{"formula": "Ag2Se", "sg": "Cmce, #64", "case": "on the lattice of Ag2Te", "xc": "rev-vdW-DF2", "calculated band gap [eV]": 0.00, "experiment": "unstrained Ag2Se (P212121): band gap = 0.08 eV (293 K)"}
{"formula": "Sb4S3SeTe2", "case": "2D form, -2.4% uniaxial strain in its plane, at right angles to a shortest lattice vector", "xc": "PBEsol", "calculated band gap [eV]": 0.70}
{"formula": "HfSSe", "sg": "P3m1", "xc": "LDA", "calculated band gap [eV]": 0.41}
{"formula": "Y2ScAlO6", "sg": "P-6m2, #187", "case": "at 6 GPa", "xc": "PBEsol0", "calculated band gap [eV]": 5.61}
{"formula": "BaPtGe", "sg": "P213", "xc": "r2SCAN", "calculated band gap [eV]": 0.00}
{"formula": "CsNbF6", "sg": "R-3, #148", "case": "-1.5% uniaxial strain along [0001]", "xc": "GLLB-SC", "calculated band gap [eV]": 9.08}
{"formula": "ScInYGaN4", "sg": "P2/m", "case": "-1.6% uniaxial strain along [100]", "xc": "revPBE", "calculated band gap [eV]": 0.30}
{"formula": "GeBi3SbTe7", "sg": "P3m1", "xc": "rev-vdW-DF2", "calculated band gap [eV]": 0.32}
{"formula": "Au3Sn", "sg": "Fm-3m, #225", "xc": "r2SCAN", "calculated band gap [eV]": 0.00}
{"formula": "AgLiClBr", "sg": "P3m1", "xc": "GW (G0W0 from PBE)", "calculated band gap [eV]": 3.92}
{"formula": "AlAs", "case": "-1.5% biaxial strain in the (110) plane", "xc": "GW (G0W0 from LDA)", "calculated band gap [eV]": 1.72, "experiment": "unstrained AlAs (F-43m): band gap = 2.23 eV"}
{"formula": "Sc2GeSiO7", "sg": "Cm", "case": "on the lattice of In2GeSiO7", "xc": "PW91", "calculated band gap [eV]": 4.24}